Simulation summary

Rb2K2HgSb2 (R-3m, No. 166) was studied in r2SCAN+rVV10, where its Rb 4p orbital occupancy per atom equals 6.0, its barycentre of the filled part of the Rb 4p band referenced to the valence band edge E_v equals -12.00 eV, its K 3p orbital occupancy per atom equals 6.0, its barycentre of the filled part of the K 3p band referenced to the valence band edge E_v equals -14.56 eV, its Hg 5d orbital occupancy per atom equals 9.9 and its barycentre of the filled part of the Hg 5d band referenced to the valence band edge E_v equals -7.12 eV.

Within r²SCAN, LaInIrO6 (P-31c, No. 163) is found to have an In 5p orbital occupancy per atom of 0.6, a barycentre of the filled part of the In 5p band referenced to the valence band edge E_v of -3.72 eV, an Ir 5d orbital occupancy per atom of 6.0, a barycentre of the filled part of the Ir 5d band referenced to the valence band edge E_v of -4.90 eV, an O 2p orbital occupancy per atom of 4.8 and a barycentre of the filled part of the O 2p band referenced to the valence band edge E_v of -2.75 eV.

Within r2SCAN+rVV10, LaYS3 (lanthanum yttrium sulfide) (P21/m, No. 11) is found to have a La 5d orbital occupancy per atom of 1.7, a La 4f orbital occupancy per atom of 0.2, a barycentre of the filled part of the La 4f band referenced to the valence band edge E_v of -1.58 eV, an Y 4d orbital occupancy per atom of 1.7, a S 3p orbital occupancy per atom of 4.7 and a barycentre of the filled part of the S 3p band referenced to the valence band edge E_v of -2.10 eV.

Na5SrCl7 (Cmcm, No. 63) was studied in r²SCAN, where its Cl 3p orbital occupancy per atom equals 5.8 and its barycentre of the filled part of the Cl 3p band referenced to the valence band edge E_v equals -0.95 eV.

Within r²SCAN, Bi6HgO4(AsO4)4 (P-1, No. 2) is found to have a Bi 6s orbital occupancy per atom of 1.8, a barycentre of the filled part of the Bi 6s band referenced to the valence band edge E_v of -7.77 eV, a Bi 6p orbital occupancy per atom of 1.3, a barycentre of the filled part of the Bi 6p band referenced to the valence band edge E_v of -3.39 eV, a Hg 5d orbital occupancy per atom of 9.9 and a barycentre of the filled part of the Hg 5d band referenced to the valence band edge E_v of -4.82 eV.

Within r²SCAN, CsRbGa2As2O7 (Imm2, No. 44) is found to have a Cs 5p orbital occupancy per atom of 5.9, a barycentre of the filled part of the Cs 5p band referenced to the valence band edge E_v of -6.98 eV, a Rb 4p orbital occupancy per atom of 6.0, a barycentre of the filled part of the Rb 4p band referenced to the valence band edge E_v of -9.61 eV, a Ga 4s orbital occupancy per atom of 0.5 and a barycentre of the filled part of the Ga 4s band referenced to the valence band edge E_v of -6.17 eV.

Sc2Rh5In (Pbam, No. 55) was studied in r²SCAN, where its In 5p orbital occupancy per atom equals 2.3 and its DOS-weighted average of E − E_F over occupied In 5p states equals -3.03 eV.

CeCdAsN (P4/nmm, No. 129) was studied in r²SCAN, where its As 4s orbital occupancy per atom equals 1.8, its barycentre of the filled part of the As 4s band referenced to the valence band edge E_v equals -10.75 eV, its As 4p orbital occupancy per atom equals 4.2, its barycentre of the filled part of the As 4p band referenced to the valence band edge E_v equals -2.55 eV, its N 2p orbital occupancy per atom equals 3.7 and its barycentre of the filled part of the N 2p band referenced to the valence band edge E_v equals -2.67 eV.

Sr2NiAgSn4 (Amm2, No. 38) was studied in r²SCAN, where its Sn 5p orbital occupancy per atom equals 3.2 and its DOS-weighted average of E − E_F over occupied Sn 5p states equals -2.55 eV.

Cs2GeTe3 (C2/m, No. 12) was studied in r2SCAN+rVV10, where its Cs 5p orbital occupancy per atom equals 6.0, its barycentre of the filled part of the Cs 5p band referenced to the valence band edge E_v equals -8.23 eV, its Ge 4s orbital occupancy per atom equals 1.4, its barycentre of the filled part of the Ge 4s band referenced to the valence band edge E_v equals -9.01 eV, its Ge 4p orbital occupancy per atom equals 2.5 and its Te 5s orbital occupancy per atom equals 1.8.

Within r2SCAN+rVV10, I-copper(I) tetrathiomolybdate (I-42m, No. 121) is found to have a Cu 3d orbital occupancy per atom of 9.6, a barycentre of the filled part of the Cu 3d band referenced to the valence band edge E_v of -2.60 eV, a Mo 4d orbital occupancy per atom of 5.1, a S 3p orbital occupancy per atom of 4.5 and a barycentre of the filled part of the S 3p band referenced to the valence band edge E_v of -3.27 eV.

Within r²SCAN, ScFeNiGe2 (I-4m2, No. 119) is found to have a Ge 4s orbital occupancy per atom of 1.4, a DOS-weighted average of E − E_F over occupied Ge 4s states of -9.65 eV, a Ge 4p orbital occupancy per atom of 3.3 and a DOS-weighted average of E − E_F over occupied Ge 4p states of -3.78 eV.

Within r²SCAN, Co2MoSi (P4/mmm, No. 123) is found to have a Co 3d orbital occupancy per atom of 8.0, a DOS-weighted average of E − E_F over occupied Co 3d states of -2.33 eV, a Mo 4d orbital occupancy per atom of 5.2, a DOS-weighted average of E − E_F over occupied Mo 4d states of -2.97 eV, a Si 3p orbital occupancy per atom of 2.9 and a DOS-weighted average of E − E_F over occupied Si 3p states of -5.59 eV.

C16H20Cl2CuN4O10 (P-1, No. 2) was studied in r2SCAN+rVV10, where its C 2p orbital occupancy per atom equals 2.7, its barycentre of the filled part of the C 2p band referenced to the valence band edge E_v equals -5.04 eV, its O 2p orbital occupancy per atom equals 4.7, its barycentre of the filled part of the O 2p band referenced to the valence band edge E_v equals -3.61 eV, its Cl 3p orbital occupancy per atom equals 1.4 and its barycentre of the filled part of the Cl 3p band referenced to the valence band edge E_v equals -8.09 eV.

Within r²SCAN, Ag4PaF10 (I4/m, No. 87) is found to have a F 2p orbital occupancy per atom of 5.5 and a DOS-weighted average of E − E_F over occupied F 2p states of -4.22 eV.

BaLaPd4Sn2 (P-6m2, No. 187) was studied in r²SCAN, where its Pd 4d orbital occupancy per atom equals 9.4, its DOS-weighted average of E − E_F over occupied Pd 4d states equals -3.09 eV, its Sn 5s orbital occupancy per atom equals 1.4, its DOS-weighted average of E − E_F over occupied Sn 5s states equals -7.82 eV, its Sn 5p orbital occupancy per atom equals 3.0 and its DOS-weighted average of E − E_F over occupied Sn 5p states equals -2.71 eV.